ordered Mg0.5Cd0.5SnAs2 in No. 82 / a search for surface states (r²SCAN+rVV10) (remark: may differ on a face or cut of like energy) / theoretical reach of empty surface states into the gap 0.00 eV / theoretical reach of filled surface states into the gap 0.00 eV / theoretical part of the gap that surface states fill 0.00 eV
zinc blende GaP in No. 216 / a search for surface states (r²SCAN) / theoretical reach of empty surface states into the gap 0.53 eV / theoretical reach of filled surface states into the gap 0.00 eV / theoretical part of the gap that surface states fill 0.53 eV
AgCuS in Cmcm / a search for surface states (r²SCAN) (remark: may differ on a face or cut of like energy) / theoretical reach of empty surface states into the gap 0.01 eV / theoretical reach of filled surface states into the gap 0.00 eV / theoretical part of the gap that surface states fill 0.01 eV
In6O13Sr4 in No. 45 / a search for surface states (r²SCAN) (remark: may differ on a face or cut of like energy) / theoretical reach of empty surface states into the gap 0.00 eV / theoretical reach of filled surface states into the gap 0.09 eV / theoretical part of the gap that surface states fill 0.09 eV